Computed values

Nb diffusion along the coincidence-site-lattice interface between Ru(0001) and Ti-terminated TiN(111) (16:13 coincidence cell, rotation angle 13.9°, TiN strained by 0.3% and 0.3%) was studied in DFT (r2SCAN) (remark: this method missed its lab check; an idealized interface), where its ΔE_sub of Nb relative to the most stable Nb state there equals 0.00 eV and its relative stability of the Nb_Ru–V_Ru pair (energy above the most stable Nb state there) equals 1.58 eV.